DFT results

Task: estimate the r2SCAN result for the (001) Ta₆Mo surface (space group I4/mmm) (11.5 Å thick film).
Answer: work function 3.83 eV

Q: What does HISS give for the (11-20) surface of ZrAuGa (space group P-6m2) (4.3 Å film)?
A: The work function is 4.34 eV.

Q: What does PBEsol give for the (110) ZrFeRhGa surface (space group F-43m) (6.5 Å thick film) (remark: doubtful)?
A: The work function is 4.36 eV.

Task: estimate the PBEsol result for the (100) surface of La2Mn2O3Se2 (space group I4/mmm) (6.0 Å film) (remark: not the ground state).
Answer: work function 3.04 eV

Q: What does r2SCAN give for the (001) YPo surface (space group Fm-3m) (15.6 Å thick film)?
A: The work function is 3.27 eV.

Task: estimate the PBEsol result for the (101) Zr₂Nb₂Pd surface (space group I4/mmm) (13.1 Å thick film).
Answer: work function 3.35 eV

Q: What does r2SCAN give for the (101) Ca₅Pd₄Ag surface (space group P4/mmm) (3.4 Å thick film)?
A: The work function is 3.05 eV.

Q: What does HSE06 give for As substituting for O in a sheet of GeO (25% As) (remark: doubtful)?
A: The work function is 4.26 eV.

Task: estimate the HSE06 result for a slab model of the (010) surface of La₅RuSn₂ (~12 Å thick, indexed on the ordered crystal's axes, outermost La replaced by Y).
Answer: work function 3.10 eV

Task: estimate the MS-B86bl result for the (001) surface of FePt2 (space group I4/mmm) (5.7 Å film).
Answer: work function 5.11 eV

Task: estimate the r2SCAN result for a slab model of the (110) surface of Nb₃Au₂ (≈10 Å thick, Nb → Ti substitution at the outermost Nb sites) (remark: doubtful).
Answer: work function 4.34 eV

Q: What does r2SCAN give for the (110) Mn₂CoAl surface (space group P4mm) (6.0 Å thick film)?
A: The work function is 4.50 eV.

Task: estimate the r²SCAN+SOC result for the (111) L12 YPd₃ surface (11.7 Å thick film).
Answer: work function 4.07 eV

Task: estimate the HSE06 result for the (100) surface of La2Ir2Pt2P3 (space group I-4m2) (4.1 Å film).
Answer: work function 4.15 eV

Task: estimate the HSE06 result for the (110) Hf₂VZn surface (space group P4/mmm) (16.2 Å thick film) (remark: doubtful: the result may owe much to the strain of another method's geometry).
Answer: work function 3.88 eV

Q: What does PBEsol+D3(BJ) give for the (11-20) In₂PAs surface (space group P-6m2) (9.7 Å thick film)?
A: The work function is 5.09 eV.